Calculated properties

Task: estimate the r2SCAN ΔSCF on r2SCAN+rVV10 geometries result for a surface Al atom (bonded to 9 Al, and to Mo of the adsorbate; 0.1 Å below the adsorbate-free surface's top heavy atom) beside the adsorbed product of the step MoO2Cl2 → MoO2Cl* + Cl* on bare Al(111) surface (0.91 nm⁻² coverage) (remark: its lab check passed, but had no case like this; not fully relaxed in its magnetic state; the product may have lower forms).
Answer: Fermi-referenced Al 2p3/2 XPS binding energy calibrated to a single measured peak 72.32 eV, XPS chemical shift of Al 2p3/2 from the substrate component -0.33 eV, initial-state contribution to the Al 2p3/2 core-level shift relative to the substrate peak -0.41 eV and ΔBE_final(Al 2p3/2) vs. substrate peak 0.08 eV

Task: estimate the DFT-PBEsol result for B-site As in zinc-blende BP (q = +1, 1 unpaired spin) (remark: from a small supercell, whose images affect the defect strongly).
Answer: on-site force constant of As along the softest direction 19.0 eV/Å², As self-force constant in the principal direction of intermediate stiffness 19.0 eV/Å² and on-site force constant of As along the stiffest direction 19.6 eV/Å²

Q: What does HSE06 on r2SCAN geometries give for an O atom (bonded to 3 In; 2.97 Å from the defect) at interstitial H (charge -1; as a hydroxyl; nearest metals Zn at 2.5 Å, In at 2.7 Å, In at 2.8 Å, Ga at 2.9 Å and Zn at 2.9 Å) in a-InGaZnO (In:Ga:Zn = 2:2:1) (remark: such values missed their lab check; a learned potential made the glass; it may ionize in a larger cell; metals trap two of the electrons, and in HSE06 such forms are almost never as stable as charge +1; includes a lasting rearrangement of the glass)?
A: The ¹⁷O quadrupolar coupling constant C_Q is 6.31 MHz.

Task: estimate the ωB97M-V//ωB97X-D3(BJ) result for the gas-phase dissociative ionization e⁻ + GaCl2(OMe) → GaCl(OMe)⁺ + Cl + 2 e⁻ (remark: not checked against measurements).
Answer: thermodynamic threshold (T = 0 K) 11.97 eV

Task: estimate the r2SCAN-D4//ωB97X-D3(BJ) result for a ligand-transfer intermediate in the gas-phase reaction ScBr₃ + Al(CH₃)₃ → Sc(CH₃)Br₂ + Al(CH₃)₂Br (S = 0, new bonds formed and old bonds not yet broken) (remark: not checked against measurements).
Answer: ΔH_298 with respect to the isolated reactants -142.3 kJ mol⁻¹

Task: estimate the r2SCAN with HSE06 band edges result for interstitial Ag in ZnInGaO₄ (R3m) (remark: a lower state may be missing; less sure for a partly filled d or f shell; an unsure finite-size correction; the host's gap may be too narrow).
Answer: (3+/2+) charge transition level above the VBM 0.41 eV and (3+/2+) charge transition level below the CBM 2.62 eV

Q: What does r2SCAN+rVV10 give for a substrate-free ZrO₂ film 2 cation layers thick, cut parallel to the (-111) plane of the monoclinic P21/c crystal (after in-plane lattice relaxation, areas referred to the as-cut slab, bare surfaces) (remark: not checked against measurements)?
A: The lower principal in-plane strain from the bulk's lattice (positive if tensile) is -3.26 %, the higher principal in-plane strain from the bulk's lattice (positive if tensile) is -2.37 % and the energy gained by relaxing the in-plane lattice is 54.0 meV per cation.

Q: What does BEEF-vdW on rev-vdW-DF2 geometries give for an ordered monolayer of the phosphonic acid C8H19O3P (R-PO(OH)2 → RPO3H* + ½ H2, R = octyl) on bare Mo(110) (remark: not checked against measurements; a small difference, which magnifies errors)?
A: The reaction energy ΔE_r per molecule inserted into the monolayer (from 3.58 to 4.09 molecules/nm², negative if downhill) is -2.1 eV and the reaction energy ΔE_r per molecule inserted into the monolayer (from 4.09 to 4.77 molecules/nm², negative if downhill) is -3.1 eV.

Task: estimate the PBEsol on r2SCAN geometries result for Fe migration by the vacancy mechanism in Ir (Fm-3m) (on Ir's site, paired with a vacancy of Ir) (remark: the same calculation in r2SCAN missed its lab check on differences between solutes).
Answer: E_a for diffusion, equilibrium c_v 4.46 eV and extrinsic diffusion activation energy (fixed vacancy concentration) 2.62 eV

Q: What does PBEsol at r2SCAN's lattice give for a defect pair of Hf-site Si and Hf-site Si in baddeleyite-type HfO₂ (C1-symmetric defect with net charge 0)?
A: The mean Si–O distance over 3 neighbors of the defect Si with the shorter nearest-O distance is 1.676 angstrom and the average Si–O bond length (3 bonds) for the defect Si atom farther from its nearest O is 1.765 angstrom.

Task: estimate the scalar-relativistic Hartree-Fock result for a free pair of neutral molybdenum and antimony atoms (lowest-lying state found, unrestricted orbitals) (remark: unlike r2SCAN's).
Answer: N_α − N_β at R = 0.4 Å 3, N_α − N_β at R = 0.45 Å 3, N_α − N_β at R = 1.4 Å 5, N_α − N_β at R = 1.5 Å 5 and N_α − N_β at R = 1.6 Å 5

Q: What does rev-vdW-DF2 give for the surface reaction SiClCH₂CHCH₂_ads → SiCH₂CHCH₂_ads + Cl_ads on CoSi(100), Co/Si termination (remark: this method missed its lab check; close to its periodic image, so may depend on the cell's size)?
A: The activation barrier relative to the adsorbed reactant is 0.39 eV.

Q: What does ωB97X-D3(BJ) give for gaseous RuS3 (name: ruthenium trisulfide)?
A: The Hirshfeld charge on Ru is 0.31 e and the Hirshfeld charge q(S) per atom is -0.10 e.

Task: estimate the PBEsol at r2SCAN's lattice result for a defect pair of O-site N and Y-site Hf in cubic Y₂O₃ (charge +1, C1 symmetry, local vibrational mode: the only one, mainly a stretch of Hf-N) (remark: its lab check passed, but had no case like this; may lie within the host's longitudinal optical band).
Answer: harmonic vibrational frequency 621 1/cm

Q: What does DFT-r2SCAN give for Ga-site Ge in GaAl₇N₈ (Cm) (ordered phase of the alloy) (remark: this charge state isn't settled)?
A: The QTAIM charge of the Ge atom with the defect in the +1 charge state is 2.07 e and the QTAIM charge of the Ge atom with the defect in the -1 charge state is 0.99 e.

Task: estimate the r2SCAN-D4/SMD//B3LYP-D4 result for the transformation of CH₃C(O)OOH plus GeHF₃ into CH₃COOH plus GeF₃(OH) under aqueous conditions (in pure water, 1 M undissociated molecules, continuum solvation only) (remark: checked against only a few measurements).
Answer: Δ_rG(25 °C) -344.0 kJ mol⁻¹

Task: estimate the harmonic transition-state theory on r2SCAN+rVV10//rev-vdW-DF2 result for the loss of one O atom from adsorbed HCO to the Rh(111) surface, leaving CH* and O*, at a CHC precoverage of 4.0 per nm² (in-plane cell area 1.01 nm²) (remark: the same calculation in rev-vdW-DF2 missed its lab check on clean surfaces' barriers; the surface itself rearranges; counts from the reactant's rearranged layer; the slab's lower magnetic state isn't used).
Answer: log10 of the reverse rate coefficient in s⁻¹ per surface site at 300 °C, for unit coverages of the reacting species -3.4

Task: estimate the r2SCAN on r2SCAN+rVV10 geometries result for a surface Ru atom (bonded to 6 Al and 4 Ru, and to N and Hf of the adsorbate; 0.2 Å above the adsorbate-free surface's top heavy atom) beside intact adsorbed HfCp(NMe2)3 on clean RuAl(110) surface (1.00 nm⁻² coverage) (remark: partly dissociated, with a bond stretched by over 18%; at best metastable, as a reacted form is lower).
Answer: Ru Bader charge (ground state) -1.60 e and Bader charge of Ru with the core hole (hole charge included) -1.46 e

Task: estimate the DFT-r2SCAN result for Ti on Ta's site in amorphous Ru37Ta37N26 (mean over sites) (remark: not checked against measurements; a learned potential made the glass; only 2 sites gave a value).
Answer: ΔE_sub, reference: bulk Ti, bulk Ta -0.71 eV

Task: estimate the DFT-r2SCAN result for an In atom (with a share of the trapped electrons; neighbours O at 2.11, 2.16 and 2.21 Å; nearest metal Ga at 2.68 Å; 3.5 Å from the defect) at interstitial H (charge -1; as a hydroxyl; nearest metals Ga at 2.4 Å, In at 2.6 Å, Ga at 2.6 Å, In at 3.0 Å and Zn at 3.1 Å) in a-InGaZnO (In:Ga:Zn = 2:3:1) (remark: such values missed their lab check, which had only other elements; a learned potential made the glass; metals trap two of the electrons, and in HSE06 such forms are almost never as stable as charge +1).
Answer: ¹¹⁵In quadrupole coupling C_Q (eQV_zz/h) -341 MHz and asymmetry η_Q of the quadrupole coupling tensor 0.59

Task: estimate the PBEsol (partly with r2SCAN force constants) + T-matrix and Boltzmann transport result for Zn-site Be in wurtzite ZnO (neutral, defect concentration 1 × 10²⁰ cm⁻³) (remark: the same calculation in r2SCAN missed its lab check).
Answer: average inverse phonon lifetime due to defects at 1.5 THz 2.1 ns⁻¹, average inverse phonon lifetime due to defects at 2 THz 5.2 ns⁻¹, average inverse phonon lifetime due to defects at 3 THz 30 ns⁻¹ and average inverse phonon lifetime due to defects at 4 THz 44 ns⁻¹

Q: What does ωB97M-V/C-PCM//B3LYP-D4 give for the cleavage of the Si–Ge bond by aqueous OH⁻ in the SiH₂F-GeH₃ cluster model of SiGe (plus 3 explicit H2O, etchant conc. 1 M, proceeding associatively) (remark: this method missed its lab check; no saddle was found, so a constrained structure stands in for it; in ωB97M-V/SMD it lies below a neighboring minimum, so is no barrier from that side)?
A: The ΔG_TS1 referenced to the separate reactants (Si–O bond making and H transfer, T = 25 °C) is 38.3 kJ mol⁻¹.

Q: What does DFT-HSE06 give for (Al,Ga):ZrO₂, tetragonal P42/nmc, 3.12% Al plus 3.12% Ga cation-site substitution with compensating vacancies on 1.56% of O sites (unstressed, disorder represented by a single Zr₃₀AlGaO₆₃ quasirandom cell) (remark: not checked against measurements)?
A: The mean optical dielectric constant is 4.64.

Q: What does PBE0-D3(BJ)/SMD//B3LYP-D4 give for the aqueous reaction HOOCCOOH + Sn(OH)3(OSn(OH)3) → Sn(OH)3(OC(O)(C(O)(OH))) + Sn(OH)4 (in pure water, 1 M undissociated molecules, continuum solvation only) (remark: checked against only a few measurements)?
A: The Δ_rG(25 °C) is -14.0 kJ mol⁻¹.